Computed values

Within DFT-r2SCAN, Co substituting for Si at the (114)[1-10] symmetric tilt grain boundary in C11b WSi2 (substituting for Si 0.7 Å from the boundary plane, one solute atom per 0.82 nm²) (remark: not checked against measurements; may not be fully relaxed) is found to have an E$_{seg}$ vs. substitutional solute in bulk WSi$_{2}$ (E$_{seg}$ < 0: segregation favored) of -1.39 eV.
Within DFT-r2SCAN, P occupying Si sites at the coincidence-lattice interface of tetragonal WSi$_{2}$(110) against N-terminated TiN(111) (substituting for Si on the interface plane, one solute atom per 0.71 nm², matched at 4:9 surface cells, rotated by 0.2°, TiN strained by 1.2% and 0.4%) (remark: not checked against measurements; an idealized interface, with no sites tried inside the TiN) is found to have an E$_{seg}$ vs. substitutional solute in bulk WSi$_{2}$ (E$_{seg}$ < 0: segregation favored) of -0.43 eV.